| compound | case | method | remark | E_vac − E_VBM [eV] |
|---|---|---|---|---|
| WS2 | sheet | PBE | - | 5.7 |
| GeBiSbTe4 | ultrathin sheet | r2SCAN | doubtful | 5.3 |
| ordered W0.5Mo0.5Te2 | ultrathin sheet | PBE | - | 4.8 |
| InBiSb2Te6 | ultrathin sheet, +2.4% biaxial strain in its plane | PBE+D3(BJ) | doubtful | 5.1 |
| ordered Sn0.5Ge0.5S2 | ultrathin sheet, on the lattice of SnGeSe4 | PBE | - | 6.9 |
| thallium monofluoride (TlF) | ultrathin sheet | vdW-DF-cx | - | 5.6 |
| WMoO6 | sheet, -1.5% biaxial strain in its plane | PBEsol | doubtful | 8.2 |
| NiClBr | ultrathin sheet | HSE06 | doubtful | 7.1 |
| indium(II) sulfide (InS) | ultrathin sheet | SCAN | - | 6.6 |
| WSTe | ultrathin sheet | PBE | doubtful | 5.7 |
| molybdic anhydride (MoO3) | ultrathin sheet, -0.8% biaxial strain in its plane | PBE | - | 8.4 |
| Re3Te2Se2Br | ultrathin sheet, +1% biaxial strain in its plane | HSE06@PBE | - | 6.3 |
| LiCuBr2 | sheet, -0.5% uniaxial strain in its plane, at right angles to a shortest lattice vector | HSE06+D3(BJ) | doubtful: the reference from which the result counts may be unsound | 6.8 |
| HfPt2SSe5 | sheet, -2% uniaxial strain along a shortest lattice vector | PW91 | doubtful | 5.4 |
| ordered InSe0.75S0.25 | ultrathin sheet, +1.6% biaxial strain in its plane | r2SCAN | doubtful | 6.2 |
| divanadium pentoxide (V2O5) | ultrathin sheet, -0.75% biaxial strain in its plane | revPBE | - | 8.5 |
| InGaS2 | sheet, -1.5% uniaxial strain in its plane, at right angles to a shortest lattice vector | PBE+D3(BJ) | doubtful | 6.2 |
| Sn3Se4S2 | sheet | PBE | - | 6.2 |
| TeI | sheet, -0.75% biaxial strain in its plane | WC | - | 5.3 |
| ordered Hf0.5Zr0.5SSe | ultrathin sheet, +2% biaxial strain in its plane | WC | - | 6.1 |
| Bi3SbSe6 | sheet | rSCAN | doubtful | 6.0 |
| hafnium(IV) sulfide (HfS2) | ultrathin sheet | PBE | - | 6.4 |
| GaSbSe2Te | ultrathin sheet | r2SCAN | doubtful | 5.5 |
| MoPtSe3Te | ultrathin sheet | r2SCAN+SOC | doubtful | 5.6 |